Computed values

Q: What does harmonic transition-state theory on optB88-vdW//rev-vdW-DF2 give for the reaction RuO(tmm)* → Ru(tmm)* + O* on Ru(10-11) (tmm: trimethylenemethane) (remark: the same calculation in rev-vdW-DF2 missed its lab check on barriers)?
A: The log10 k_f(200 °C) in s⁻¹ is 7.0, the log10 k_f(300 °C) in s⁻¹ is 8.0, the log10 k_f(400 °C) in s⁻¹ is 8.7 and the base-10 logarithm of the per-site reverse rate constant in s⁻¹ at 300 °C and unit coverages is 6.9.

Q: What does hybrid DFT (HSE06) give for O-vacancy defect near the interface of an amorphous Al2O3 film on amorphous InGaZn4O7 (site with 1 Ga, 1 In and 2 Zn neighbors in amorphous InGaZn4O7, 6.4 Å away from interface 1) (remark: one site in one model; this method missed its lab check)?
A: The isotropic In-115 hyperfine coupling constant of the atom with the largest spin density, charge state +1 is 3681.6 MHz.

Task: estimate the B2GP-PLYP-D3(BJ)//ωB97X-D3(BJ) result for the PH3⁺ + Pt(CO)3 + 2e⁻ fragmentation channel of gas-phase Pt(CO)3(PH3) under electron impact (remark: not checked against measurements).
Answer: E_th (thermochemical, 0 K) 10.51 eV

Q: What does transition-state theory on HSE06-D3(BJ)//r²SCAN+rVV10 give for the etch step (*Si)Ge(OH)3 → *Si(OH) + Ge(OH)2(g) (Ge(OH)2 leaving) on Si(111), with one H on each top Si atom (1.15 nm² cell) (remark: r2SCAN+rVV10 missed its lab check on barriers)?
A: The decimal logarithm of the rate constant for surmounting the barrier (s⁻¹) at T = 25 °C is -7.2, the decimal logarithm of the rate constant for surmounting the barrier (s⁻¹) at T = 250 °C is 1.2 and the decimal logarithm of the rate constant for surmounting the barrier (s⁻¹) at T = 600 °C is 5.7.

Task: estimate the HSE06 ΔSCF on r²SCAN+rVV10 geometries result for a C atom (bonded to 3 H and Si; one of 6 alike) of intact adsorbed SiMe3(NHSiMe3) on bare (-111) surface of monoclinic ZrO2 (θ = 0.75 nm⁻²) (remark: not checked against measurements; at best metastable, as a reacted form is lower).
Answer: core-level C 1s binding-energy shift (relative to C bonded to 3 H and Si in gaseous SiMe3(NHSiMe3)) 0.01 eV

Q: What does r²SCAN ΔSCF give for the (Ti_Hf + H_i) complex in monoclinic hafnia (P2_1/c, monoclinic) (charge +1, atom: O with 1 H at 0.98 Å, 1 Ti at 2.13 Å and 2 Hf at 2.21 to 2.27 Å, 1.0 Å from the defect) (remark: such values missed their lab check)?
A: The O 1s XPS chemical shift vs. the equivalent site in the defect-free crystal is 2.25 eV, the O 1s binding energy minus its site-averaged value in the defect-free lattice is 2.01 eV, the initial-state component of the oxygen 1s XPS chemical shift, referenced to the same crystallographic site in the defect-free host is 1.68 eV and the final-state relaxation contribution to the O 1s BE shift from the perfect-lattice value at the same site is 0.57 eV.

Q: What does r²SCAN+rVV10 give for the reaction N-H* + ZrCp(NMe2)3 → N-Zr(C5H5)(NMe2)2* + HNMe2 (ZrCp(NMe2)3 = (cyclopentadienyl)tris(dimethylamido)zirconium) on amorphous Si3N4 with surface densities of 4.3 NH2 and 4.3 NH per nm² (1.16 nm² periodic slab model) (remark: not checked against measurements; its edge-sharing tetrahedra may be unusually reactive; one patch of a glass that a learned potential made; the slab has a lower form)?
A: The final-state energy with products adsorbed, relative to reactants at infinite separation is -1.10 eV, the ΔE, separated reactants → separated products is -0.82 eV and the ΔE_des (gaseous product) is 0.28 eV.

Task: estimate the DFT (r2SCAN) result for RhSb (Pnma) (r2SCAN structure, axes b < a < c).
Answer: Sharvin conductance per unit area through the (111) plane 0.375 ×10¹⁵ S/m²

Task: estimate the DFT (r2SCAN) result for Li_Ga in β-gallium(III) oxide (4-fold O-coordinated Ga site, mean distance 1.84 Å, total magnetic moment 3 μB for q = +1 and 2 μB for q = 0, metastable configuration for q = 0) (remark: the spin is unsure; the host also self-traps holes; such energies were too low in their lab check).
Answer: vertical photoionisation energy for hole release from charge state +1 0.95 eV

Task: estimate the DFT (LDA) result for monoclinic (P21/c) ZrO2 with Gd on 12.5% of the cation sites and compensating vacancies on 3.12% of the O sites (clamped to the polar phase's (001) plane at -2% biaxial strain, in its own lowest orientation, one quasi-random Zr28Gd4O62 cell) (remark: not checked against measurements).
Answer: pseudocubic short-axis length 4.963 Å, intermediate pseudo-cubic cell parameter 5.124 Å and length of the longest pseudocubic cell edge 5.369 Å

Q: What does DFT (r2SCAN) give for oxygen-vacancy–selenium complex near the interface of an amorphous Al2O3 film on amorphous InGaZnO4 (z = 0.6 Å into amorphous Al2O3, with z = 0 at interface 1) (remark: one site in one model; a metastable level in HSE06; includes a wider rearrangement of the stack; the same calculation in HSE06 missed its lab check)?
A: The E_t − E_v (+3/+2), a-InGaZnO4 is 0.40 eV and the E_t − E_v (+1/0), a-InGaZnO4 is 1.09 eV.

Task: estimate the LAK ΔSCF on r²SCAN geometries result for an O atom (neighbours Ga at 1.87 Å (which has 3 O), Zn at 2.02 Å (4 O), In at 2.22 Å (5 O), In at 2.31 Å (6 O); 2.91 Å from the defect) at interstitial H (charge -1; as H on metal; nearest metals Ga at 1.5 Å, In at 2.3 Å, In at 2.9 Å, In at 3.1 Å and In at 3.3 Å) in amorphous In-Ga-Zn oxide (In:Ga:Zn = 2:1:1) (remark: not checked against measurements; a learned potential made the glass; usually not the lowest form at this charge; includes a lasting rearrangement of the glass; without the cell's charged background, about 0.2 eV higher per unit of positive charge).
Answer: O 1s core-level binding energy shift relative to the O average in the defect-free film 0.54 eV

Q: What does RPBE//rev-vdW-DF2 give for CH3 adsorbed on Al-terminated γ-TiAl(110) (remark: the same calculation in rev-vdW-DF2 missed its lab check on binding energies)?
A: The adsorption free energy in the harmonic approximation at 200 °C and 10 Pa is -0.44 eV, the adsorption free energy in the harmonic approximation at 300 °C and 10 Pa is -0.22 eV and the adsorption free energy in the harmonic approximation at 400 °C and 10 Pa is -0.01 eV.

Task: estimate the LC-ωPBE-D3(BJ)/SMD//B3LYP-D4 with no outer waters and a literature proton hydration energy result for C3H7NO3(aq) ⇌ H⁺(aq) + C3H6NO3⁻(aq) (ligand, in any protonation state: L-serinate) (remark: the same calculation in ωB97M-V/SMD missed its lab check; the method's mean absolute error on like measurements is 3.8 log units).
Answer: pKa value at 25 °C 12.3

Task: estimate the RPBE on rescaled r²SCAN geometries result for a free-standing [100] NW (diameter 0.6 nm) of CoSi2 (cobalt disilicide) (Fm-3m, cubic) (12-atom Co4Si8 repeat unit) (remark: partly reconstructed from the ideal cut).
Answer: DOS at E_F 0.461 states/(eV atom)

Q: What does LAK on r²SCAN geometries give for the F-43m phase of GaAs with Be-for-Ga substitution at 6.25% of the Ga positions (doping level 1.4×10²¹ cm⁻³) (periodically repeated neutral dopants, lattice constants fixed at the undoped r2SCAN values, no SOC) (remark: not checked against measurements)?
A: The VBM energy of the doped crystal relative to the pristine VBM, after alignment at the host cores is 0.093 eV, the Bloch character retained by the valence band edge is 99 %, the VBM weight on Be is 1.2 %, the CBM energy of the doped crystal relative to the pristine CBM, after alignment at the host cores is 0.139 eV, the Bloch character retained by the conduction band edge is 98 % and the Be-projected weight of the conduction-band edge is 1.3 %.

Task: estimate the HSE06 on r²SCAN geometries result for an In atom (bonded to 5 O and 1 H; to 5 O without the defect; 2.03 Å from the defect) at interstitial H (charge -1; as H on metal; nearest metals Ga at 1.7 Å, In at 2.0 Å, In at 2.4 Å, In at 3.2 Å and Ga at 3.4 Å) in amorphous InGaZnO4 of low density (4.75 g/cm³) (remark: such values missed their lab check, which had only other elements; a learned potential made the glass; usually not the lowest form at this charge; the sign means little, as η is near 1).
Answer: C_Q(¹¹⁵In) -154 MHz

Q: What does DFT (r2SCAN) give for platinum diffusion by exchange with a vacancy in NiAl (nickel monoaluminide) (Pm-3m, cubic) (substituting for Ni, as a complex with a vacant Ni site) (remark: this method missed its lab check)?
A: The diffusion activation energy at constant vacancy concentration is 2.95 eV.

Task: estimate the hybrid DFT (HSE06) result for Al_i in GaSb (gallium antimonide) (Δμ_i = 0 for all elements, relative to the elemental phases) (remark: an unsure finite-size correction; a lower state may be missing; not checked against measurements).
Answer: defect formation enthalpy with the Fermi energy at midgap 2.25 eV, most stable charge state with the Fermi level at midgap 1 e and formation energy E_f of the defect with charge +1 for a Fermi level at the top of the valence band 1.81 eV

Q: What does LAK + Boltzmann transport with a constant mean free path give for B4 Co1 Sc1 (Pbam, orthorhombic) (crystal structure from r2SCAN, cell edges c, a, b in order of increasing length) (remark: not checked against measurements)?
A: The transverse orbital magnetoresistance ratio averaged over three axes for field times mean free path of 100 T nm is 1.2 %, the transverse orbital magnetoresistance ratio averaged over three axes for field times mean free path of 1000 T nm is 40 %, the three-axis-averaged longitudinal orbital magnetoresistance at Bλ = 100 T·nm is 0.54 % and the three-axis-averaged longitudinal orbital magnetoresistance at Bλ = 1000 T·nm is 16 %.

Task: estimate the rev-vdW-DF2 result for SiC adsorbed on Si-terminated NbSi2(10-12) (remark: this method missed its lab check).
Answer: ΔE_form with CH4, SiH4 and H2 gases as the energy reference 0.55 eV

Q: What does r²SCAN+rVV10 give for a loss peak (mostly the Ge-H stretch of GeH bonded to three Ge) in the infrared difference spectrum (after less before, reacting groups only, field normal to the surface, 20 cm-1 line width) of the step SiH3* → SiH* + H2(g) (at two bonded surface atoms (Ge-SiH3 and Ge-H)) on otherwise H-passivated (110) surface of Ge (slab model with a cell area of 1.4 nm²) (remark: not checked against measurements; this method's intensities are noisy on Si and Ge, and weak ones by twofold or more; the product may have lower forms)?
A: The decrease in IR intensity per cell (single-line equivalent, matched by peak height) is 29 km/mol.

Q: What does transition-state theory on ωB97M(2)//PBE0-D3(BJ) give for the gas-phase reaction In(nBu)Cl2 → InHCl2 + C4H8 (C4H8: 1-butene) (remark: not checked against measurements)?
A: The log10 of the HPL rate constant k∞ in s⁻¹ at 200 °C is -8.3, the log10 of the HPL rate constant k∞ in s⁻¹ at 300 °C is -4.6 and the log10 of the HPL rate constant k∞ in s⁻¹ at 400 °C is -2.0.

Q: What does optB88-vdW//rev-vdW-DF2 give for the reaction 5 CoSi(s) + Co(CO)4(g) → 3 Co2Si(s) + 2 SiO2(s) + 4 C(s) (remark: this method missed its lab check, putting depositions too far uphill)?
A: The reaction energy from total electronic energies is -11.16 eV, the free energy of reaction, ΔG_r, at 200 °C and a partial pressure of 1 bar for each gas is -9.34 eV, the free energy of reaction, ΔG_r, at 300 °C and a partial pressure of 1 bar for each gas is -8.99 eV and the free energy of reaction, ΔG_r, at 400 °C and a partial pressure of 1 bar for each gas is -8.64 eV.